Computed values

Compound  Symmetry  Case  Theory  CBM effective mass [m₀]
RbPbI2Br  P4/mmm  -  DFT (PBE)  0.18
In3GaAlSb5 (indium gallium aluminum antimonide)  P1  P1 ordering, 47% unlike pairs  mBJ  0.03